First-principles data

free-standing (001) slab of polar orthorhombic (Pca21) HfO₂ with 2 cation layers, polar axis along c, 2 × (O → 2 F) per face per 26 Å² cell, face polarity as cut by r2SCAN+rVV10 (remark: not checked against measurements; the film left that phase as it relaxed, and what it became depends on the search; the k-mesh can miss a band edge) -> ionisation energy (polarization's positive face) 7.85 eV, ionisation energy (polarization's negative face) 7.84 eV, electron affinity (polarization's positive face) 2.55 eV, electron affinity (polarization's negative face) 2.55 eV, calculated band gap (counting any surface states) 5.30 eV